Simulation summary

* MoAl₁₂ (Im3̄), neutral native aluminum interstitial (Alᵢ), 26-atom supercell, Mo-rich conditions: DFT-PBE (remark: doubtful) defect formation enthalpy ΔHf 2.21 eV
* VTaC2 (P4/mmm): DFT-PBE calculated energy band gap 0.00 eV